Computed values

- Ni3GeSi2 (space group Pmm2): PBE density of states within about 0.4 eV of the Fermi level 0.306 states/eV per atom
- Ga2BiI (space group P3m1): r²SCAN density of states within about 0.4 eV of the Fermi level 0.291 states/eV per atom
- HfNb3O8 (space group Pmm2): WC (remark: doubtful) density of states within about 0.4 eV of the Fermi level 0.747 states/eV per atom
- La-123 (Ba2LaCu3O7), at 10 GPa: r²SCAN+D4 density of states within about 0.4 eV of the Fermi level 0.255 states/eV per atom
- Si6C5Ge (space group Cm): PBE (remark: doubtful) density of states within about 0.4 eV of the Fermi level 0.103 states/eV per atom
- TaAl5 (space group P6322): PBE (remark: doubtful) density of states within about 0.4 eV of the Fermi level 0.472 states/eV per atom
- Mo3VSe8 (space group Pmm2): PBE+D3(BJ) density of states within about 0.4 eV of the Fermi level 0.284 states/eV per atom
- Li2FeMn3O8 (space group R3m): vdW-DF-cx (remark: doubtful) density of states within about 0.4 eV of the Fermi level 0.315 states/eV per atom, spin polarisation near the Fermi level 5.37 %
- VMo3Ge4Si4 (space group Imm2): r²SCAN density of states within about 0.4 eV of the Fermi level 0.270 states/eV per atom
- Pb6C5Ge (space group P3m1): LDA (remark: doubtful: this method may have relaxed the cell to another structure than the given one) density of states within about 0.4 eV of the Fermi level 0.289 states/eV per atom
- FePt3 (space group P4/mmm), +2.25% biaxial strain in the (001) plane: PBE density of states within about 0.4 eV of the Fermi level 0.953 states/eV per atom, largest spin moment on one atom 3.270 μB [measured: unstrained FePt3 (Pm-3m): ordered moment = 3.3 μB (for Fe)]
- HfSn3S8 (space group P4/mmm), at 5 GPa: PBE density of states within about 0.4 eV of the Fermi level 0.598 states/eV per atom
- Ge2Au2Te5 (space group P3m1), P3m1 atomic arrangement with 14% mixed pairs: PBE density of states within about 0.4 eV of the Fermi level 0.415 states/eV per atom
- Cd2As2O7 (space group Fd-3m): PBE+D3 density of states within about 0.4 eV of the Fermi level 0.099 states/eV per atom
- MgCr4S8 (space group R3m), uniaxial [11-20] strain of +4.5%: PBE density of states within about 0.4 eV of the Fermi level 0.410 states/eV per atom, spin polarisation near the Fermi level 88.32 %, largest spin moment on one atom 2.770 μB, energy relative to the unstrained cell 8.280 meV/atom, uniaxial stress, positive in tension 3.084 GPa
- WReS2Te2 (space group Pmn21): r²SCAN+D3(BJ) density of states within about 0.4 eV of the Fermi level 0.266 states/eV per atom
- Ta3Mo3Co7 (space group R3m): BLYP density of states within about 0.4 eV of the Fermi level 1.097 states/eV per atom
- Hf5ZrN6 (space group P2/m), uniaxial ε_[010] = +1%, ε⊥ = 0: PBEsol density of states within about 0.4 eV of the Fermi level 0.301 states/eV per atom, energy relative to the unstrained cell 1.653 meV/atom, uniaxial stress, positive in tension 4.753 GPa
- Nb2W2Se7Te (space group Cm), +3% biaxial strain parallel to (100): r²SCAN+rVV10 (remark: doubtful) density of states within about 0.4 eV of the Fermi level 0.418 states/eV per atom
- MgCo6Si4Ge2 (space group P3m1), +2% biaxial strain in the (0001) plane: PBEsol density of states within about 0.4 eV of the Fermi level 0.508 states/eV per atom, energy relative to the unstrained cell 11.63 meV/atom, mean in-plane stress, positive in tension 7.607 GPa
- W2MoN3 (space group R3): PBE density of states within about 0.4 eV of the Fermi level 0.658 states/eV per atom
- AlBNP (space group Amm2): r²SCAN (remark: doubtful) density of states within about 0.4 eV of the Fermi level 0.107 states/eV per atom
- TaMo2ReS8 (space group Pmm2): r²SCAN+D3(BJ) density of states within about 0.4 eV of the Fermi level 0.363 states/eV per atom
- W2Ti2S3Se5 (space group P3m1): GFN1-xTB (tight binding) density of states within about 0.4 eV of the Fermi level 0.561 states/eV per atom